First-principles data

| crystal | symmetry | theory | remark | result |
|---|---|---|---|---|
| CoF8Li3Na3 | #12 | DFT-HSE06 | - | maximum absolute site-projected moment within Co spheres 2.63 μ_B |
| GeO6OsSr | #5 | DFT-HSE06 | - | maximum absolute site-projected moment within Os spheres 0.85 μ_B; maximum absolute site-projected moment within O spheres 0.11 μ_B |
| CeTb3N4 | P2/c | DFT-HSE06 | 4f moments left out | maximum absolute site-projected moment within Ce spheres 0.80 μ_B |
| CrO5PZn | #15 | DFT-HSE06 | - | maximum absolute site-projected moment within Cr spheres 2.38 μ_B |
| Ca2O6PtZn | #14 | DFT-HSE06 | - | maximum absolute site-projected moment within Pt spheres 0.64 μ_B; maximum absolute site-projected moment within O spheres 0.19 μ_B |
| Ag2Cl8NaTh | #10 | DFT-HSE06 | - | maximum absolute site-projected moment within Ag spheres 0.21 μ_B; maximum absolute site-projected moment within Cl spheres 0.17 μ_B |
| Cl6Cs2RbRu | #225 | DFT-HSE06 | - | maximum absolute site-projected moment within Ru spheres 0.76 μ_B |
| CsU(AsO4)2 | P-3m1 | DFT-HSE06 | - | maximum absolute site-projected moment within U spheres 0.88 μ_B |
| NiNpO6Tb | #163 | DFT-HSE06 | 4f moments left out | maximum absolute site-projected moment within Ni spheres 1.69 μ_B |
| Cl4CoCsRb | #11 | DFT-HSE06 | - | maximum absolute site-projected moment within Co spheres 2.58 μ_B |
| C4H16Cl2CuN4O8 | P-1 | DFT-HSE06 | - | maximum absolute site-projected moment within Cu spheres 0.69 μ_B |
| BCu3O5 | #14 | DFT-HSE06 | - | maximum absolute site-projected moment within Cu spheres 0.73 μ_B; maximum absolute site-projected moment within O spheres 0.13 μ_B |
| Sc3MoO6 | R-3 | DFT-HSE06 | - | maximum absolute site-projected moment within Mo spheres 1.71 μ_B |
| Ni5Te4 | #87 | DFT-HSE06 | - | maximum absolute site-projected moment within Ni spheres 1.00 μ_B |
| F6HgNi2 | #162 | DFT-HSE06 | - | maximum absolute site-projected moment within Ni spheres 1.76 μ_B |
| Cl5MnRa | #9 | DFT-HSE06 | - | maximum absolute site-projected moment within Mn spheres 3.69 μ_B |